LAK predicts that MoWB4 (R-3m) (R-3m order with 0% unlike pairs) has a density of electronic states g(E) within roughly 0.4 eV on either side of the Fermi level of 0.273 states/eV per atom.
DFT-PBEsol predicts that NiTi (P31m) (-1% uniaxial strain along [0001]) has a density of electronic states g(E) within roughly 0.4 eV on either side of the Fermi level of 1.182 states/eV per atom, a largest single-site spin moment (m<sub>max</sub>) of 0.000 μB, a strain energy E<sub>s</sub> of 0.453 meV/atom and a uniaxial stress σ (positive in tension) of -0.886 GPa.
DFT-r2SCAN predicts that Sn3Ge7Si2 (Cm) has a density of electronic states g(E) within roughly 0.4 eV on either side of the Fermi level of 0.087 states/eV per atom.
DFT-PBEsol predicts that Mo<sub>9</sub>ScY<sub>2</sub> (#166) has a density of electronic states g(E) within roughly 0.4 eV on either side of the Fermi level of 0.909 states/eV per atom.
DFT-HSE06 gives orthorhombic molybdenum hemicarbide (+1.5% (100) biaxial strain) a density of electronic states g(E) within roughly 0.4 eV on either side of the Fermi level of 0.417 states/eV per atom, a strain energy E<sub>s</sub> of 8.560 meV/atom and a mean in-plane stress (negative in compression) of 7.498 GPa.
DFT-HSE06 gives Al<sub>3</sub>Cu<sub>3</sub>Ni<sub>3</sub>NbTi<sub>2</sub> (#44) (pressure: 10 GPa) a density of electronic states g(E) within roughly 0.4 eV on either side of the Fermi level of 0.211 states/eV per atom.
optB88-vdW+U gives IrMoTiO<sub>9</sub> (#99) a density of electronic states g(E) within roughly 0.4 eV on either side of the Fermi level of 0.476 states/eV per atom, an electron spin polarization in an energy window around E<sub>F</sub> of 9.43 % and a largest single-site spin moment (m<sub>max</sub>) of 0.386 μB.
DFT-HSE06 gives Sr6AlGaO2 (P4/mmm) (P4/mmm order with 33% unlike pairs) a density of electronic states g(E) within roughly 0.4 eV on either side of the Fermi level of 0.591 states/eV per atom.
vdW-DF3-opt2 predicts that In<sub>4</sub>Rh<sub>6</sub>NbTi (#65) has a density of electronic states g(E) within roughly 0.4 eV on either side of the Fermi level of 0.698 states/eV per atom.
DFT-r2SCAN predicts that K2Pd2CoS4 (Fmmm) (no spin) has a density of electronic states g(E) within roughly 0.4 eV on either side of the Fermi level of 0.534 states/eV per atom.
DFT-PBEsol predicts that titanium mononitride (#139) has a density of electronic states g(E) within roughly 0.4 eV on either side of the Fermi level of 0.405 states/eV per atom.
DFT-HSE06 predicts that Cu<sub>3</sub>AsTe<sub>4</sub> (#31) (+1.5% biaxial strain in (001), no Poisson relaxation) has a density of electronic states g(E) within roughly 0.4 eV on either side of the Fermi level of 0.233 states/eV per atom.
DFT (LDA) gives Ir<sub>2</sub>CoNi<sub>13</sub> (#123) a density of electronic states g(E) within roughly 0.4 eV on either side of the Fermi level of 1.764 states/eV per atom, an electron spin polarization in an energy window around E<sub>F</sub> of -43.18 % and a largest single-site spin moment (m<sub>max</sub>) of 1.630 μB.
TPSS gives Zr4NO (I41md) (remark: doubtful: the average over energy may be far from the value at the Fermi level itself, and can even change the other way) a density of electronic states g(E) within roughly 0.4 eV on either side of the Fermi level of 0.498 states/eV per atom.
DFT-PBEsol predicts that Sn<sub>5</sub>Co<sub>2</sub>Sc<sub>4</sub> (#12) (fixed Y<sub>4</sub>Co<sub>2</sub>Sn<sub>5</sub> cell) has a density of electronic states g(E) within roughly 0.4 eV on either side of the Fermi level of 0.712 states/eV per atom.
vdW-DF-cx predicts that YNi4Si6 (I-42m) has a density of electronic states g(E) within roughly 0.4 eV on either side of the Fermi level of 0.404 states/eV per atom.